DFT results

formula	space group	system	method	result
ordered HfTa<sub>0.5</sub>Nb<sub>0.5</sub>C<sub>2</sub>	C2/m, monoclinic	(010) surface, film 6.4 angstroms in thickness	GGA-PBE	mean nearest-neighbour (NN) spacing 2.122 Å; height difference between the highest and lowest nuclei in the film 4.770 Å; min. internuclear distance 2.058 Å
GaVC2(10-10)	P6_3mc, No. 186	8.6 Å film	GGA-PBE	mean nearest-neighbour (NN) spacing 1.895 Å; height difference between the highest and lowest nuclei in the film 7.684 Å; min. internuclear distance 1.723 Å
GST	Cm, monoclinic	(010) surface, film 12.2 angstroms in thickness	GGA-PBE	mean nearest-neighbour (NN) spacing 2.798 Å; height difference between the highest and lowest nuclei in the film 9.881 Å; min. internuclear distance 2.741 Å
ordered Ta<sub>0.5</sub>Nb<sub>0.5</sub>P	Imm2, orthorhombic	(100) surface, film 5.0 angstroms in thickness	GGA-PBE	mean nearest-neighbour (NN) spacing 2.458 Å; height difference between the highest and lowest nuclei in the film 3.354 Å; min. internuclear distance 2.370 Å
W2MoSi6	C2/m	(001) surface, 4.5 Å film	GGA-PBE	mean nearest-neighbour (NN) spacing 2.538 Å; height difference between the highest and lowest nuclei in the film 3.514 Å; min. internuclear distance 2.519 Å
ZrTiGe2	Amm2	(010) surface, 5.8 Å film	GGA-PBE	mean nearest-neighbour (NN) spacing 2.693 Å; height difference between the highest and lowest nuclei in the film 4.219 Å; min. internuclear distance 2.617 Å
CsBSe3	P21/c	(001) surface, 5.9 Å film	GGA-PBEsol	mean nearest-neighbour (NN) spacing 2.297 Å; height difference between the highest and lowest nuclei in the film 7.260 Å; min. internuclear distance 1.891 Å
TaNb3S8	-	sheet	r²SCAN	mean nearest-neighbour (NN) spacing 2.463 Å; out-of-plane distance between the outermost atoms 3.200 Å; lattice parameter along the a axis 6.704 Å; mean bond length at the Ta site for 6-fold coordination 2.469 Å; mean bond length at the Nb site for 6-fold coordination 2.483 Å
ordered Cd<sub>0.5</sub>Zn<sub>0.5</sub>O	P3m1, trigonal	(11-20) surface, film 3.4 angstroms in thickness	GGA-PBE	mean nearest-neighbour (NN) spacing 1.946 Å; height difference between the highest and lowest nuclei in the film 1.759 Å; min. internuclear distance 1.890 Å
LaGaSb<sub>2</sub>	C222<sub>1</sub>, orthorhombic	(110) surface, film 12.8 angstroms in thickness	GGA-PBEsol	mean nearest-neighbour (NN) spacing 2.847 Å; height difference between the highest and lowest nuclei in the film 12.37 Å; min. internuclear distance 2.542 Å
hcp silver	P6<sub>3</sub>/mmc, hexagonal	(0001) surface, film 7.1 angstroms in thickness	GGA-PBEsol	mean nearest-neighbour (NN) spacing 2.850 Å; height difference between the highest and lowest nuclei in the film 4.642 Å; min. internuclear distance 2.850 Å
AlB2-type yttrium diboride	P6/mmm, hexagonal	(11-20) surface, film 8.2 angstroms in thickness	GGA-PBEsol	mean nearest-neighbour (NN) spacing 2.034 Å; height difference between the highest and lowest nuclei in the film 6.790 Å; min. internuclear distance 1.630 Å
high-temperature clinoenstatite (magnesium metasilicate)	C2/c, monoclinic	(001) surface, film 7.4 angstroms in thickness	GGA-PBE	mean nearest-neighbour (NN) spacing 1.696 Å; height difference between the highest and lowest nuclei in the film 6.173 Å; min. internuclear distance 1.543 Å
Co<sub>2</sub>GeS<sub>2</sub>Se	P2<sub>1</sub>, monoclinic	(001) surface, film 11.1 angstroms in thickness	GGA-PBEsol	mean nearest-neighbour (NN) spacing 2.212 Å; height difference between the highest and lowest nuclei in the film 9.784 Å; min. internuclear distance 2.090 Å
SrSi2	P4132	(001) surface, 8.1 Å film	r²SCAN	mean nearest-neighbour (NN) spacing 2.597 Å; height difference between the highest and lowest nuclei in the film 6.893 Å; min. internuclear distance 2.310 Å
LaAu	Cmcm, orthorhombic	(010) surface, film 11.4 angstroms in thickness	GGA-PBEsol	mean nearest-neighbour (NN) spacing 3.086 Å; height difference between the highest and lowest nuclei in the film 8.687 Å; min. internuclear distance 3.031 Å
Hf<sub>5</sub>NbN<sub>6</sub>	C2/m, monoclinic	(100) surface, film 14.2 angstroms in thickness	GGA-PBEsol	mean nearest-neighbour (NN) spacing 2.181 Å; height difference between the highest and lowest nuclei in the film 12.52 Å; min. internuclear distance 2.111 Å
zinc-blende ZnS	F-43m, cubic	(110) surface, film 11.4 angstroms in thickness	GGA-PBEsol	mean nearest-neighbour (NN) spacing 2.279 Å; height difference between the highest and lowest nuclei in the film 9.778 Å; min. internuclear distance 2.246 Å
HgGeNAs	P3m1	(11-20) surface, 3.9 Å film	GGA-PBE	mean nearest-neighbour (NN) spacing 2.014 Å; height difference between the highest and lowest nuclei in the film 2.799 Å; min. internuclear distance 1.748 Å
In<sub>2</sub>AlSb<sub>3</sub>	I-4m2, tetragonal	(100) surface, film 9.1 angstroms in thickness	GGA-PBEsol	mean nearest-neighbour (NN) spacing 2.739 Å; height difference between the highest and lowest nuclei in the film 7.443 Å; min. internuclear distance 2.648 Å
ZrNbC<sub>2</sub>	R-3m, rhombohedral	(11-20) surface, film 4.8 angstroms in thickness	r²SCAN	mean nearest-neighbour (NN) spacing 2.196 Å; height difference between the highest and lowest nuclei in the film 3.182 Å; min. internuclear distance 2.165 Å
AlN	Fm-3m	(001) surface, 8.1 Å film	GGA-PBEsol	mean nearest-neighbour (NN) spacing 2.016 Å; height difference between the highest and lowest nuclei in the film 6.171 Å; min. internuclear distance 2.003 Å
dinickel germanide	Pnma, orthorhombic	(100) surface, film 10.3 angstroms in thickness	GGA-PBE	mean nearest-neighbour (NN) spacing 2.377 Å; height difference between the highest and lowest nuclei in the film 9.288 Å; min. internuclear distance 2.330 Å
TiPdGe	P-62m, hexagonal	(10-10) surface, film 18.9 angstroms in thickness	GGA-PBEsol	mean nearest-neighbour (NN) spacing 2.536 Å; height difference between the highest and lowest nuclei in the film 17.48 Å; min. internuclear distance 2.430 Å